Calculated properties

| compound | space group | case | functional | remark | result |
|---|---|---|---|---|---|
| Rh3Ga | I4/mmm, #139 | (100) surface plane, thickness t = 7.7 Å | PET-MAD-S 1.6 (machine-learned potential) | - | surface energy 2.15 J/m2 |
| FeCo5Ga6 | Immm, #71 | (001) surface plane, thickness t = 6.0 Å | HISS | - | computed band gap 0.00 eV |
| CaIr2RhAl4 | R-3m, #166 | (10-10) surface plane, thickness t = 3.6 Å | r²SCAN | - | mean distance to the nearest neighbour 2.511 Å; distance between the film's outermost nuclei 4.407 Å; shortest distance between two atoms 2.288 Å |
| MgIn2Se4 | I-42m | (101) surface, 15.5 Å film | HSE | - | electron affinity 4.64 eV |
| Sc6MnAs2 | P-62m, #189 | - | r²SCAN | - | lattice constant a 7.274 Å; lattice constant c 3.884 Å |
| Zr2O2TeS | Imma, #74 | - | MACE-MPA-0+D3(BJ) (machine-learned potential) | - | energy of formation -2.40 eV/atom |
| Pt2Cu2Al | R-3m, #166 | neutral Cu-on-Al antisite (CuAl), calculated in a cell of 35 atoms | LDA | - | density of states within about 0.4 eV of the Fermi level 0.571 states/eV per atom |
| Y3Ag3SnSe8 | R-3m, #166 | neutral Y vacancy (VY), 30 atoms per supercell, pure elements as reference | r²SCAN | - | defect formation energy 7.09 eV |
| CdZn2S2Se | P63mc | neutral S vacancy (next to 4 Zn), 48-atom cell, from the pure elements | BLYP | doubtful: it includes the strain energy of another functional's geometry | defect formation energy 3.19 eV |
| tin sesquiselenide (Sn2Se3) | P-3m1, #164 | - | rev-vdW-DF2 | doubtful: it includes the strain energy of another functional's geometry | energy of formation -0.39 eV/atom |
| GeSi4C4Sn | Cm, #8 | neutral C vacancy (VC) (4-fold site), calculated in a cell of 30 atoms | LDA | - | density of states within about 0.4 eV of the Fermi level 0.156 states/eV per atom |
| NaAg3ZrSe3S | R3m, #160 | - | HSE | - | elastic Debye temperature 175.2 K |
| 2H-tin disulfide | P-3m1, #164 | Sn-site W (WSn), 1/9 substitution | TASK | - | net spin moment of the cell 2 μB; largest spin moment on one atom 1.346 μB |
| K2Na2SSe | P4mm, #99 | S-site As (AsS), 1/4 substitution | r²SCAN | - | lattice constant a 4.676 Å; lattice constant c 7.683 Å; mean distance from the doped site to its 4 nearest neighbours 2.977 Å; change in volume per atom 2.594 % |
| ScMo5 | Cmmm, #65 | neutral Sc vacancy (VSc), calculated in a cell of 36 atoms | r²SCAN | - | mean outward shift of the defect site's first shell of neighbours -0.051 Å; largest shift of a host atom 0.085 Å |
| Cs2PaF7 | C2/c, #15 | (001) surface plane, thickness t = 3.5 Å | GGA-PBEsol | - | surface energy 0.12 J/m2 |